First-principles data

Q: What does PBEsol on HSE06 geometries give for the Sn<sub>Si</sub>–V<sub>Si</sub> center in diamond cubic Si in Fd-3m, #227 (charge -1, spin 1/2, about C2h symmetry, nucleus: Si with 4 Si at 2.35 to 2.36 Å, 3.89 Å from the atom with the most spin, mean of 4 alike) (remark: sensitive to the k-mesh; the isotropic part lacks core polarization)?
A: The ²⁹Si isotropic hyperfine coupling constant is -6.62 MHz and the A<sub>dip</sub>(²⁹Si) (A∥ = A<sub>iso</sub> + 2A_dip) is -2.15 MHz.